CrMn2Ru (space group P4/mmm) by r2SCAN meta-GGA -> formation energy -0.17 eV atom⁻¹
EuCN2 (space group Pnma) by r2SCAN meta-GGA -> formation energy -0.93 eV atom⁻¹